Simulation summary

formula; space group; system; theory; remark; result
zb-Al0.75Sc0.25N:B with B on 12.5% of cation sites; -; stress-free, one quasi-random Al30Sc12B6N48 cell; r2SCAN+rVV10; not checked against measurements; a lattice parameter 4.427 Å
amorphous SiO2 with a surface OH density of 4.1 nm⁻²; -; "Cl atom (in Cl3Si2; bonded to Si; one of 3 alike) of the adsorbed product of the step O-H* + (O)2Si(SiCl3)Cl* → (O)3Si(SiCl3)* + HCl (earlier: Si2Cl6 binds at O-H and loses Cl as HCl, then the grafted group loses Cl as HCl to another O-H; SiCl3 = trichlorosilyl), coverage 0.69 per nm²"; r2SCAN ΔSCF on r2SCAN+rVV10 geometries; "not checked against measurements; one small patch, and a learned potential made the glass; the surface is metastable, as it has a lower form; the product may have lower forms"; "chemical shift ΔE_b of the chlorine 2p3/2 binding energy relative to chlorine bonded to silicon in Si2Cl6 vapour -0.57 eV; initial-state term of ΔE_B(Cl 2p3/2) relative to Cl attached to Si in Si2Cl6 gas -0.15 eV; Cl 2p3/2 final-state shift (screening part only) vs. Si-bonded Cl in Si2Cl6(g) -0.42 eV"
Si-O bond-breaking step in wet etching of Ga silicate by aqueous HF (cluster model Si(OH)3-OGa(OH)2(H2O)); -; 3 further explicit waters, etchant at 1 mol/L, associative path; B3LYP-D4/C-PCM; "this method missed its lab check; the metal has fewer neighbors than in many solids, so may react far more easily than its film; the metal may hold too few waters; forms with a further bridge, which can be much lower, were left out"; G(top) − G(bottom) at 25 °C for the two points that set the ωB97M-V barrier 66.9 kJ mol⁻¹
Ni3Mg2Si; R-3m, No. 166; -; r2SCAN meta-GGA; not checked against measurements; "e-ph coupling constant 0.154; transport electron-phonon coupling constant λ_tr along a 0.164; transport electron-phonon coupling strength λ_tr for current along c 0.175; ω_ln (log-averaged phonon frequency) 23.2 meV"
gaseous CoCl2(OH); -; name: dichloro(hydroxo)cobalt; ωB97M-V//ωB97X-D3(BJ); -; ground-state multiplicity 5
Al7BN8; Cm, No. 8; oxygen in an interstitial position, an ordered alloy; HSE06 hybrid DFT; the guest may have taken a host atom's site; "nearest-neighbour O–Al distance, charge state +2 1.77 Å; nearest-neighbour O–Al distance, charge state +1 1.79 Å; nearest-neighbour O–Al distance, charge state 0 1.80 Å"
4H-silicon carbide; -; palladium dopant on a carbon site, on the 2b site with 4 Si neighbours at a mean 1.88 Å; r2SCAN with HSE06 band edges; -; "q_max (stable charge states) 2 e; q_min (lowest stable charge state) 0.00 e"
CH3 adsorbed on a (110) molybdenum surface already carrying 7.1 CH3 per square nanometer; -; 1.12 nm² cell; r2SCAN+rVV10//rev-vdW-DF2; the same calculation in rev-vdW-DF2 missed its lab check on clean surfaces; "E_ads (negative if bound) -1.80 eV; adsorption energy difference from the bare surface (positive if weaker) 0.85 eV"
aqueous cleavage of the Si-O bond of Si(OH)3-OPO(OH)2 (a cluster model of phosphosilicate glass) by HF with H3O⁺; -; 3 further explicit waters, etchant at 1 mol/L, its parts already together, associative path; ωB97M-V/SMD//B3LYP-D4; this method missed its lab check; "electronic energy of the pre-reaction complex with respect to the separated reactants -69.4 kJ mol⁻¹; ΔE_el(separated reactants → TS1, Si–F formation + 2 H transfers) -44.5 kJ mol⁻¹; ΔE_elec of the first intermediate (adduct) vs. separated reactants -85.9 kJ mol⁻¹; TS2 electronic energy (H transfer, vs. free reactants) -77.7 kJ mol⁻¹; electronic energy of the second reaction intermediate (adduct) measured from the reactants at infinite separation -102.0 kJ mol⁻¹; electronic energy of the third transition state (Si–O bond breaking) with respect to the separated reactants -85.4 kJ mol⁻¹"
gas-phase ion-pair formation e⁻ + As(OMe)2 → As(OMe)⁻ + OCH3⁺ (rearranged) + e⁻; -; -; B2GP-PLYP-D3(BJ)//ωB97X-D3(BJ); not checked against measurements; 0 K thermochemical limit for the reaction 9.41 eV
Si–N bond-breaking reaction between NH2O⁻ and a cluster mimicking silicon nitride (Si(OH)3-N(SiH3)2) under aqueous conditions; -; 3 further explicit waters, etchant at 1 mol/L, associative path; r2SCAN-D4/SMD//B3LYP-D4; "this method missed its lab check; ωB97M-V's Si-N barriers are far below those from measured etch rates"; "largest free energy barrier at 25 °C measured from the reactants or any preceding minimum 71.0 kJ mol⁻¹; lg(k/s⁻¹) per bond from Eyring theory at 25 °C and c(etchant) = 1 mol/L 0.4"
reaction Ti(CH3CH(CH3)O)2(NH2)* → Ti(CH3CH(CH3)O)2* + NH2* on N/Ti-terminated TiN(100); -; -; rev-vdW-DF2; -; "breaking Ti-N bond distance at the TS 2.99 Å; rigid-slab imaginary frequency at the first-order saddle point, given as a positive number 213 cm⁻¹; q_ads(TS), net Bader charge -0.54 e; zero-point energy correction to the forward activation energy -0.02 eV"
amorphous phase of In-Ga-Zn-O with 3:2:1 cation stoichiometry; -; O atom (bonded to 2 In, 1 Ga and 1 Zn at 1.87 to 2.27 Å), defect-free, quenched sample 2; r2SCAN meta-GGA; "such values missed their lab check; a learned potential made the glass"; "nuclear quadrupole coupling constant C_Q of ¹⁷O -1.57 MHz; η (EFG) 0.79"
rutile tin dioxide; P42/mnm, No. 136; bismuth dopant on a tin site, charge -1, atom: Sn with 6 O at 2.01 to 2.09 Å, 3.3 Å from the defect; r2SCAN meta-GGA; -; "ground-state Bader charge of Sn 2.58 e; change in Sn Bader charge relative to the perfect crystal 0.00 e"
dissociative electron capture by gaseous AsO2Br to give AsOBr + O⁻; -; -; ωB97M-V//ωB97X-D3(BJ); not checked against measurements; 0 K thermochemical limit for the reaction 1.25 eV
model 3 of SiO2 on polar 4H-SiC surfaces; -; "C atom (bonded to 1 F at 1.43 Å and 3 Si at 1.88 to 1.90 Å; bonded to the added F; 0.8 Å into the 4H-SiC from the interface at the C face (000-1) of 4H-SiC) at a C dangling bond (backed by three Si) with added F (charge -2; 0.1 Å into the 4H-SiC from the interface at the C face (000-1) of 4H-SiC) in a stack"; r2SCAN ΔSCF on HSE06 geometries; "atoms' shifts narrowly missed their lab check; one small model of the interface"; C 1s binding energy shift with respect to the average in the interior of defect-free 4H-SiC 1.10 eV
gaseous NbF4(NCO); -; name: tetrafluoro(isocyanato)niobium; r2SCAN-D4//ωB97X-D3(BJ); not checked against measurements; "IP_vert 11.95 eV; AIE 10.68 eV; vertical electron affinity EA_v 1.33 eV; EA_adiab 2.04 eV; vertical photodetachment energy of the anion 2.53 eV"
reaction SiCl2* → SiCl* + Cl* on Ni/Si-terminated NiSi(111) precovered with 3.5 Cl per nm²; -; 1.16 nm² cell; RPBE//rev-vdW-DF2; "the saddle has no imaginary mode on a rigid slab; the surface itself rearranges; the layer rearranges into a higher form than its reference, and a lower one may exist"; "activation barrier relative to the adsorbed reactant 0.46 eV; reverse activation barrier from the separately adsorbed products 1.04 eV; TS energy shift, covered minus clean surface, gas-referenced 0.80 eV"
reaction AlH(iPr-amd)* → Al(iPr-amd)* + H* on Cu(111); -; iPr-amd: N,N'-diisopropylacetamidinate; RPBE//rev-vdW-DF2; -; activation barrier relative to the adsorbed reactant 0.11 eV
Mo2N; I41/amd; randomly placed Si atoms on Mo sites, 6.2 per 100 lattice sites, or 9% of the Mo sites; LDA on PBEsol geometries; "the perfect host distorts too; even the perfect host changes shape in PBEsol, so it may not keep this structure; a cell changed shape, which a film might not allow"; density of states at the Fermi level 0.53 states/(eV atom)
zinc-blende GaAs; F-43m; Cl on As's site, charge +1, spin 1/2, about C3v symmetry, nucleus: As with 4 Ga at 2.45 to 2.46 Å, 8.39 Å from the atom with the most spin, mean of 6 alike; PBEsol on HSE06 geometries; "this charge is never the stable one; the isotropic part lacks core polarization; in a test radical the isotropic part was over 25% off the all-electron value"; "⁷⁵As isotropic hyperfine coupling constant a_iso 17.0 MHz; axial component T of the As-75 hyperfine tensor (A∥ = a_iso + 2T) 0.39 MHz"
H_i in a melt-quenched a-InGaZnO4 model, dT/dt = -270 K/ps during the quench; -; 168-atom sample no. 3, Fermi level at the conduction band minimum, against ½H2; r2SCAN meta-GGA; "a learned potential made the glass; the activation energy is too high, to judge by measurements"; ΔE_f(min) + ΔE_m(long-range) for charge state +1 0.04 eV
Ru(10-11) with adsorbed N2; -; -; detailed balance with unit sticking on rev-vdW-DF2; this method missed its lab check on binding energies; "desorption rate constant at 200 °C, log10(k/s⁻¹) 6.9; desorption rate constant at 300 °C, log10(k/s⁻¹) 8.6; desorption rate constant at 400 °C, log10(k/s⁻¹) 9.7"
HexSH adsorbed on amorphous Si2N2O with 1.7 NH2, 3.4 OH and 3.4 NH per nm²; -; coverage 0.85 per nm², intact; r2SCAN+rVV10; "one small patch, and a learned potential made the glass; the surface is metastable, as it has a lower form"; "net charge of the adsorbed species by Bader partitioning 0.02 e; change in vacuum level on adsorption -0.11 eV"
bare Si(100), with buckled dimers (p(2×2)); -; "surface Si atom (bonded to 3 Si, and to Si of the adsorbate; 0.3 Å below the adsorbate-free surface's top heavy atom) beside reacted SiH3Cl (split into SiH3 (on Si) and Cl (on Si)), coverage 0.85 per nm²"; r2SCAN ΔSCF on r2SCAN+rVV10 geometries; "its lab check passed, but had no case like this; other products may be lower"; "Si 2p3/2 BE (vs. E_vac of the adsorbate-free surface, one-point calibration to experiment) 104.37 eV; Si 2p3/2 binding energy shift relative to the substrate peak 0.12 eV; initial-state contribution to the Si 2p3/2 core-level shift relative to the substrate peak 0.01 eV; Si 2p3/2 XPS shift due to final-state effects, measured from the substrate's own peak 0.11 eV"
amorphous In-Ga-Zn oxide (In:Ga:Zn = 1:1:2); -; "In atom (neighbours O at 2.09, 2.09, 2.28 and 2.34 Å; nearest metal Zn at 3.00 Å; 1.6 Å from the defect) with the most spin in its sphere at an O vacancy holding one H (charge 0; as H on metal; the missing O was bonded to 1 In and 2 Zn; nearest metals In at 1.6 Å, Zn at 2.2 Å, Zn at 2.4 Å, Zn at 3.1 Å and Ga at 3.4 Å)"; HSE06 on r2SCAN geometries; "a learned potential made the glass; it may ionize in a larger cell; this form is never the stable one in HSE06"; "atomic s spin population ρ_s in the PAW sphere 0.127 electrons; p spin population ρ_p inside the atom's PAW sphere 0.068 electrons; d spin density integrated over the atom's PAW sphere 0.011 electrons"
zinc oxide (ZnO); -; nitrogen dopant on an oxygen site paired with a sulfur dopant on an oxygen site, charge -1, atom: S with 4 Zn at 2.22 to 2.27 Å, part of the defect; r2SCAN ΔSCF; such values missed their lab check, which had only other elements; "S 2p XPS chemical shift vs. S on the O site (q = 0) -0.48 eV; initial-state S 2p binding-energy shift with respect to the S_O defect with charge 0 -0.45 eV; final-state contribution to the S 2p core-level shift relative to S on the O site in charge state 0 -0.03 eV"
wurtzite-structure GaN with 33.3% of its cation sites occupied by In; -; (0001) film at -2% biaxial strain, one quasi-random Ga32In16N48 cell, single domain; r2SCAN+rVV10; not checked against measurements; "e33 0.73 C/m2; e31 -0.70 C/m2; e15 -0.48 C/m2; clamped-film piezoelectric coefficient e31,f -0.91 C/m2"
RuCp2 adsorbed on bare α-MoO3(010); -; coverage 0.77 per nm², intact; r2SCAN+rVV10; the gap nearly closes, so it's sensitive to the cell and method; "closest nonbonded contact between adsorbate Ru and surface O 3.60 Å; maximum adsorption-induced Ru–C bond length change 0.012 Å"
an extra Ge atom in organosilicate glass (SiCOH) with two methyl groups to three Si; -; charge 0, mean over cells; HSE06 on r2SCAN geometries; "not checked against measurements; the glass is a bond-switching model; an electronic state is unsure"; migration energy barrier to a distance of 10 Å, referenced to the lowest site 2.68 eV
monoclinic zirconia; P21/c, No. 14; phosphorus in an interstitial position, with the pure elements as reservoirs; HSE06 hybrid DFT; "a lower state may be missing; an unsure finite-size correction; not checked against measurements"; formation energy E_f of the defect with charge +5 for a Fermi level at the top of the valence band -10.89 eV
surface reaction AlH3Br(ads) + ScBr2(ads) → AlH2Br(ads) + ScHBr2(ads) on Al/Sc-terminated Al3Sc(111); -; -; harmonic transition-state theory on rev-vdW-DF2; "this method missed its lab check on barriers; further bonds break past the saddle"; log10(k_rev/s⁻¹) at 300 °C, per site at unit coverages 9.8